Computed values

[r²SCAN] Pd2Sb (Cmc21): mean atomic volume = 17.6 Å^3/atom
[HSE06] La₂YBiTe₂ (Imm2), under uniaxial strain of +1.2% in the [001] direction: density of states N(E) averaged over approximately EF ± 0.2 eV = 0.438 states/eV per atom, strain energy = 0.797 meV per atom, stress along the uniaxial loading direction (positive for tension) = 0.632 GPa
[PBEsol] TiPbSe (P4/nmm): volumetric mass density = 8.694 g/cm³, nearest-neighbor distance averaged over all atoms = 2.682 Å, lattice parameter a = 4.002 Å, cell length c = 7.969 Å, average nearest-neighbor distance at the 8-coordinate Pb site = 2.947 Å
[r²SCAN] Hf₃B₂N (P3̄m1): density of states N(E) averaged over approximately EF ± 0.2 eV = 0.249 states/eV per atom
[PBEsol] Pb₆S₅Se (C2/m), under uniaxial strain of -1.6% in the [100] direction: mean atomic volume = 26.0 Å^3/atom
[LDA] Hf₂Sn₃S₆Se₄ (P3m1), 1 GPa: average electron effective mass = 0.47 m_0
[r²SCAN] HfZrSbAs (P6̄m2): lattice parameter a = 3.918 Å, cell length c = 13.26 Å, volumetric mass density = 8.788 g/cm³, nearest-neighbor distance averaged over all atoms = 2.738 Å
[LDA] Hf₄Co₃Au (Pm) (remark: doubtful: it includes the strain energy of another functional's geometry): formation energy from the elements = -0.46 eV atom⁻¹
[MACE-MPA-0 (machine-learned potential)] Nb₂Co₂SiGe (P4̄m2), under uniaxial strain of -2.4% in the [001] direction: strain energy = 5.848 meV per atom, stress along the uniaxial loading direction (positive for tension) = -5.048 GPa
[MACE-MPA-0 (machine-learned potential)] Ni₃S (C2/m) (remark: without LO-TO splitting): ω_max(Γ) = 305 1/cm
[HSE06] Nb₈Au (I4/mmm), ε_biax = -1% in the (001) plane: mean atomic volume = 17.6 Å^3/atom
[PBEsol+D3] PS₃F (Pc): theoretical minimum direct energy gap = 2.261 eV